Simulation summary

Crystal & Case & Functional & Remark & Result \\
\hline
non-crystalline SiO2 with 4.1 surface OH groups per square nanometer & reaction O-[C5H13O2Si]* + HfI4 → O-HfI3* + [C5H13O2Si]I at a full inhibitor layer of trimethoxy(propyl)silane (bound by Si(nPr)(OMe)3 + H* → SiC5H13O2* + CH4O; 2.8 per nm²), less one molecule per cell,, 1.45 nm² cell, gas at 10 Pa & transition-state theory on optB88-vdW//r2SCAN+rVV10 & not checked against measurements; one patch of a glass that a learned potential made; the slab has a lower form; with estimated vibrations & log10 of net reaction events per site per second at 150 °C, disregarding competing reactions -12.0; log10 of net reaction events per site per second at 250 °C, disregarding competing reactions -7.5; log10 of net reaction events per site per second at 350 °C, disregarding competing reactions -6.3 \\
the gas-phase dissociation AlF3(C2H4)⁺ (in loosely held pieces) → AlF2(C2H4) + F⁺ & - & ωB97M-V//ωB97X-D3(BJ) & not checked against measurements & energy change on dissociation at 0 K 13.14 eV \\
amorphous In-Ga-Zn oxide (In:Ga:Zn = 1:3:2) & O atom (bonded to 2 Ga and 1 Zn; 3.60 Å from the defect) at interstitial H (charge -1; as a hydroxyl; nearest metals Ga at 2.4 Å, Ga at 2.5 Å, Ga at 2.5 Å, Ga at 2.7 Å and In at 3.3 Å) & HSE06 on r2SCAN geometries & such values missed their lab check; a learned potential made the glass; it may ionize in a larger cell; metals trap two of the electrons, and in HSE06 such forms are almost never as stable as charge +1 & ¹⁷O C_Q 5.06 MHz \\
reaction Ti(cyclo[CCHCHCHCH])* → Ti* + cyclo[CCHCHCHCH]* on Si-terminated C54-TiSi2(111) precovered with 2.2 Ti(Cp) per nm² & 1.82 nm² cell & r2SCAN+rVV10//rev-vdW-DF2 & the same calculation in rev-vdW-DF2 missed its lab check on clean surfaces' barriers; only an estimate, as no saddle converged & activation barrier relative to the adsorbed reactant 1.95 eV \\
amorphous Si3N4 with 4.3 NH2 and 4.3 NH per nm² & (cyclopentadienyl)tris(dimethylamido)hafnium adsorbed on a full inhibitor layer of methanesulfonic acid (bound by MeSO3H + NH2* → CH3SO3* + NH3; 3.4 per nm²), 1.16 nm² cell, gas at 10 Pa & transition-state theory on rev-vdW-DF2//r2SCAN+rVV10 & not checked against measurements; one patch of a glass that a learned potential made; the slab has a lower form; with estimated vibrations & log10 of the equilibrium site occupancy (fraction of sites) by the intact molecule at 250 °C, neglecting reactions -9.3 \\
reaction CH2Cl(g) + e⁻ → CHCl(g) + H⁻(g) & - & CCSD(T)//ωB97X-D3(BJ) & not checked against measurements; a ground state's spin is unsure; spin-contaminated & thermochemical threshold Eth(0 K) 3.61 eV \\
Ru in place of one Cu atom 1.8 Å below the Cu(100) surface & - & BEEF-vdW on rescaled rev-vdW-DF2 geometries & the same calculation in rev-vdW-DF2 missed its lab check on pure metals & Ru-for-Cu substitution energy vs. solid ruthenium and copper 0.99 eV; ΔE_seg (this site minus the equivalent site at 5.4 Å depth) 0.08 eV \\
gas-phase ion-pair formation e⁻ + Mg(iPr)Cl → MgCl⁻ + iPr⁺ + e⁻ & - & CCSD(T)//ωB97X-D3(BJ) & not checked against measurements & thermochemical threshold Eth(0 K) 8.07 eV \\